{"formula": "tetragonal Fe1 Sb1 Sn1", "sg": "No. 127", "xc": "r²SCAN", "formation energy per atom [eV/atom]": 0.18}